- pyrite-type lead dioxide [#205], (001) face, 5.4 Å slab: r2SCAN average distance from each atom to its closest neighbor 2.080 angstrom, slab thickness between the outermost nuclei 4.439 angstrom, minimum nearest-neighbour distance 2.056 angstrom
- VCoAs, (110) film, about 8 Å thick (on the ordered crystal's own axes), with Ru for the outermost Co: PBEsol average distance from each atom to its closest neighbor 2.339 angstrom, vertical height h between the lowest and highest atoms 6.263 angstrom, minimum distance d_min from a substitution site to any atom in the rest of the slab 2.309 angstrom